Compound & Space group & System & Theory & Remark & Electron affinity (EA) [eV] \\
\hline
CaFe2O4-type strontium indate(001) surface & - & top layer O, then O and Sr, from the bulk band edges & HSE06 hybrid DFT & - & 3.20 \\
tetragonal CrRb3F7(100) surface & P4/mbm & top layer Rb, then F, from the bulk band edges & HSE06 hybrid DFT & - & 4.79 \\
botallackite (tribasic copper chloride) & - & (20-1) facet, top layer 2 O, then H, from the bulk band edges & r²SCAN+rVV10 & - & 4.99 \\
hexagonal Bi2Si3O9(10-10) surface & P6_3/m & top layer 2 O, then Bi2O2, Si, O, Si, O and 2 O, from the bulk band edges & r2SCAN meta-GGA & - & 3.49 \\
orthorhombic AuKS5(010) surface & Ibam & top layer S, then 2 S and AuS2, from the bulk band edges & HSE06 hybrid DFT & - & 3.87 \\
monoclinic MgSrP3O2N5(10-1) surface & P2_1/c & top layer P, then 2 N, O, SrMgN, P2O, 2 N, 2 N, P2O, SrMgN, O, 2 N, P, P, 2 N, O, SrMgN and P2O, from the bulk band edges & r2SCAN meta-GGA & - & 0.99 \\
weberite-type GaNiAg2F7(011) surface & - & top layer F, then 2 F, Ni2Ga (out of AgNi2Ga) and 2 F, from the bulk band edges & r²SCAN+U & - & 4.58 \\
tetragonal Sn2PdRuNb2(101) surface & I-42d & top layer a half layer of NbSn, then Pd, from the bulk band edges & r2SCAN meta-GGA & - & 4.01 \\
MgAgAs-type PtErSb(100) surface & - & top layer Pt, then ErSb, from the bulk band edges & HSE06 hybrid DFT & 4f levels left out & 3.55 \\
orthorhombic Ru2Si3 (ruthenium sesquisilicide) & Pbcn & (100) facet, top layer a half layer of Si, then Si and 2 Ru, from the bulk band edges & HSE06 hybrid DFT & - & 3.92 \\
monoclinic KC6HO4Cl2·2H2O(100) surface & P2_1/c & top layer a half layer of H, then O, from the bulk band edges & HSE06 hybrid DFT & - & 4.12 \\
monoclinic Ba6TeSe2S3(100) surface & C2/m & top layer Ba2TeS, then BaSeS, from the bulk band edges & r²SCAN+rVV10 & - & 2.60 \\
AgAlTeS & Cc & (11-1) surface, ending in S over Al, from the bulk band edges & HSE06 hybrid DFT & - & 3.65 \\
tetragonal PdBi2O4(001) surface & P4/ncc & top layer PdO4, then 4 Bi, from the bulk band edges & r2SCAN meta-GGA & - & 3.90 \\
hexagonal W2SeS3(0001) surface & P-6m2 & top layer Se, then W, from the bulk band edges & r²SCAN+rVV10 & - & 4.11 \\
trigonal Mg2BaP2(0001) surface & P-3m1 & top layer Mg, then P, from the bulk band edges & r²SCAN+rVV10 & - & 2.67 \\